At the r2SCAN+rVV10 level, AuGa<sub>2</sub>Se<sub>4</sub> (space group P-42m, #111) shows a field gradient Vzz (Ga) of 1.84 ×10²¹ V/m², a field gradient's asymmetry (Ga) of 0.23, a quadrupole coupling size (Ga) of 7.63 MHz, a highest NQR line (Ga) of 3.85 MHz, a field gradient Vzz (Se) of -11.3 ×10²¹ V/m² and a field gradient's asymmetry (Se) of 0.30.
At the r2SCAN+rVV10 level, Y4Bi2AsSe (space group P2/m) shows a plasma frequency of 3.49 eV, a rms Fermi velocity of 7.07 ×10⁵ m/s, a resistivity times mean free path of 28.8 ×10⁻¹⁶ Ω m², a lowest plasma frequency of 3.35 eV, a highest plasma frequency of 3.58 eV and a resistivity times mean free path along best axis of 27.7 ×10⁻¹⁶ Ω m².
At the r2SCAN meta-GGA level, Ca<sub>2</sub>MgZn<sub>6</sub> (space group P-3m1, #164) shows an electrons per atom (filled shells, Zn 3d) of 10 and a band centre from the Fermi level (filled shells, Zn 3d) of -7.49 eV.
According to r2SCAN meta-GGA, La2Cu2Sn (space group Cmmm) has a mean Bader basin volume (La) of 23.6 Å³, a mean Bader basin volume (Cu) of 20.0 Å³ and a mean Bader basin volume (Sn) of 34.4 Å³.
According to r2SCAN+rVV10, MgGaAlTe2Se2 (space group P1) has a calculated least direct gap of 2.36 eV and a calculated band gap with spin-orbit coupling of 2.07 eV.
According to r2SCAN+rVV10, KCmSiS<sub>4</sub> (space group P2<sub>1</sub>, #4) has a distance to the next valence band of its spin of 0.05 eV.
At the r2SCAN+rVV10 level, C<sub>34</sub>H<sub>26</sub> (space group P-1, #2) shows a hole mass (at 16° from [110]) of 0.44 m_e and a hole mass (at 8° from [1−10]) of 3.0 m_e.
According to r2SCAN shifted to the HSE06 gap, Sr<sub>2</sub>CaNpN<sub>4</sub> (space group Fmm2, #42) has a calculated onset above band gap of 0.35 eV, an onset of direct absorption at 10 per μm of 2.94 eV, a direct absorption at 589 nm of 0.00 per μm and an efficiency of an ideal solar cell 0.5 μm thick by direct absorption of 7.0 %.
According to r2SCAN+U, SrLaMnRuO6 (space group Pc) has a field gradient Vzz (Ru) of 1.03 ×10²¹ V/m², a field gradient's asymmetry (Ru) of 0.72, a quadrupole coupling size (Ru) of 11.4 MHz and a highest NQR line (Ru) of 3.16 MHz.
At the r2SCAN meta-GGA level, La<sub>2</sub>NiSnN (space group P2<sub>1</sub>/m, #11) shows a shear modulus of 31.5 GPa, a Young's modulus of 83.1 GPa, a Poisson ratio of 0.32, a density of 6.80 g/cm³, a hydrostatic bulk modulus of 76.0 GPa and a universal anisotropy index of 0.60.
At the r2SCAN+rVV10 level, C<sub>2</sub>H<sub>4</sub>O<sub>2</sub> (space group Pna2<sub>1</sub>, #33) shows a calculated band gap of 5.70 eV.
At the r2SCAN meta-GGA level, SrMg<sub>3</sub>Ga<sub>2</sub> (space group C2/m, #12) shows an absorption of a small sphere in water (400 to 700 nm) of 14 μm²/μm³ and an absorption of a small sphere in water (700 to 1350 nm) of 5.2 μm²/μm³.